LC-ωPBE-D3(BJ)/SMD//B3LYP-D4 gives the aqueous cleavage of the Ga-N bond of Ga(NH2)2(NH3)-NHGa(NH2)2(NH3) (a cluster model of GaN) by HF2⁻ (3 further explicit waters, etchant at 1 mol/L, a path on which the metal first binds the new group) (remark: this method missed its lab check; includes the metal's uptake of water; the metal may hold too few waters; forms with a further bridge, which can be much lower, were left out) a G_rel of the reactant complex (RC) at 25 °C, with the infinitely separated reactants set to zero of -109.7 kJ/mol, a Gibbs free energy change at 25 °C from the separated reactants to transition state 1 (Ga-F bond-forming step) of -67.5 kJ/mol, a relative free energy of the pre-cleavage intermediate carrying a new non-aqua ligand on the metal (25 °C, sum of isolated reactants set to zero) of -85.0 kJ/mol, a ΔG of TS2 vs. separated reactants (Ga–N cleavage, 25 °C) of -53.7 kJ/mol and a ΔG of the product complex vs. separated reactants (25 °C) of -94.4 kJ/mol. ωB97M-V/C-PCM//B3LYP-D4 gives the aqueous reaction of water with the SiO2 model cluster Si(OH)2F-OSiH3 that breaks the Si–O bond (+6 explicit H2O, pure H2O, associative) (remark: this method missed its lab check) a G_rel of the reactant complex (RC) at 25 °C, with the infinitely separated reactants set to zero of 12.2 kJ/mol, a Gibbs free energy change at 25 °C from the separated reactants to transition state 1 (Si-O bond-forming step) of 40.5 kJ/mol, a free-energy difference at 25 °C (first intermediate, an adduct, minus separated reactants) of 35.6 kJ/mol, a second-intermediate free energy referenced to the free reactants (adduct, 25 °C) of 54.8 kJ/mol, a Gibbs free energy of the third intermediate (adduct) relative to the separated reactants at 25 °C of 48.6 kJ/mol and a ΔG of the product complex vs. separated reactants (25 °C) of 25.3 kJ/mol.